optB88-vdW//rev-vdW-DF2 gives the reaction Mo(C6H6)2* → Mo(cyclo[CCHCHCHCHCH])(C6H6)* + H* on Mo(321) precovered with 10.8 H per nm² (1.67 nm² cell) (remark: the same calculation in rev-vdW-DF2 missed its lab check on clean surfaces' barriers) an ETS relative to the gas-phase reactant of -2.14 eV.

B3LYP-D4/C-PCM predicts that the second saddle point along the reaction path for Si–N bond rupture by H3PO4 in water-solvated Si(OH)3-N(CH3)SiH3 (cluster model for SiCN) (3 further explicit waters, etchant at 1 mol/L, associative path; at this point: Si-N breaks) (remark: a structure keeps a stray imaginary mode) has a r(Si–N_leaving) of 2.437 angstrom and an imag. freq. (abs. value) of 134 cm-1.

PBEsol ΔSCF on r²SCAN+rVV10 geometries predicts that a C atom (in C12H13Ru; bonded to H and 2 C, and to 2 Ru of the surface) of reacted (benzene)(1,3-cyclohexadiene)ruthenium (split into C12H13Ru (on Al and Ru) and H (on Ru)) on pristine RuAl (110) facet (coverage 1.00 per nm²) (remark: not checked against measurements; other products may be lower) has a core-level C 1s binding-energy shift (relative to C bonded to H, 2 C and Ru in gaseous Ru(C6H6)(chd), a mean over 6 such atoms, after adding the adsorbate-free surface's work function) of -0.76 eV.

r2SCAN gives an O atom (bonded to 4 In; 2.81 Å from the defect) at an O vacancy (charge +2; the missing O was bonded to 4 In; nearest metals In at 1.8 Å, In at 2.3 Å, In at 2.5 Å, In at 2.8 Å and Ga at 3.5 Å) in amorphous indium-gallium oxide (2:1 In:Ga) (remark: such values missed their lab check; a learned potential made the glass; includes a lasting rearrangement of the glass) an oxygen-17 quadrupolar coupling C_Q of 4.27 MHz and a η (EFG) of 0.70.

optB86b-vdW gives the AbC AbC → AbC BcA sliding path of parallel bilayer PtS2 (sites lettered from the bottom, anions in capitals) (remark: not checked against measurements) a peak interlayer shear stress out of AbC AbC stacking of 1129 MPa.

r2SCAN gives B hopping between interstitial positions in Ti2CN (I41/amd, #141) (at the highest saddle for diffusion in three dimensions, B next to 1 N and 1 C) a B Bader charge of 1.33 e and a B Bader volume of 3.5 Å3.

HSE06 predicts that an O vacancy with added 2 H near the interface of SiO2 on Si(001) (model 2) (0.8 Å into the Si from interface 1) (remark: one site in one model) has a M_tot (spin) for charge state -2 of 0.00 μ_B.

LAK on r²SCAN geometries gives an H atom (of a hydroxyl; nearest O at 0.968 and 2.57 Å; its O has Zn at 2.02 Å (which has 4 O), In at 2.31 Å (6 O), In at 2.33 Å (6 O)) at an O vacancy holding two H (charge +2; as one H on metal and a hydroxyl; the missing O was bonded to 2 Ga and 1 Zn; nearest metals Ga at 1.8 Å, Zn at 1.9 Å, Ga at 2.8 Å, Ga at 3.2 Å and In at 3.5 Å) in amorphous In-Ga-Zn oxide (In:Ga:Zn = 10:1:1) (remark: such values missed their lab check, which had only other elements; a learned potential made the glass) a ²H quadrupolar coupling constant (C_Q) of 0.298 MHz and a η (EFG) of 0.02.

HSE06 ΔSCF on r²SCAN+rVV10 geometries gives an N atom (bonded to H and 2 C, and to Ga of the surface) of intact adsorbed HNMe2 on pristine GaAs (110) facet (coverage 0.74 per nm²) (remark: its lab check passed, but had no case like this) a N 1s core ionization energy (relative to the vacuum level of the surface with no adsorbate, calibrated using one experimental peak) of 405.33 eV.

optB86b-vdW gives an AbA CaC AbA BcB CbC-stacked 5-layer WS2 (sites lettered from the bottom, anions in capitals) (remark: not checked against measurements; this method probably binds layers somewhat too strongly) a binding energy per interface between layers of 25.18 meV/Å^2.

ωB97X-D3(BJ) gives the gas-phase ligand exchange BHBr2 + SiH4 → BH2Br + SiH3Br a B-H distance (new bond, first product) of 1.19 angstrom, a Mayer bond order of the new B-H bond in the first product of 0.98, a q_Hirshfeld(B) in product 1 of 0.15 e, a distance between the newly bonded Si and Br atoms in the second product of 2.21 angstrom, a Mayer bond index for the Si-Br bond formed in the second product of 1.13 and a Si Hirshfeld charge (product 2) of 0.31 e.

HISS predicts that a near-interface oxygen interstitial in SiO2/4H-SiC(1-100) (0.1 Å into the amorphous SiO2 from interface 2, bonded to 1 C + 2 Si at charge +2, bonded to 2 Si at charge -2) (remark: one site in one model; its rebonding leaves an atom further out short of a bond; its depth differs with its charge; the same calculation in HSE06 missed its lab check) has an effective electron correlation energy, U_eff, of the defect in charge state 0 of 2.42 eV and an effective electron correlation energy, U_eff, of the defect in charge state -1 of -1.05 eV.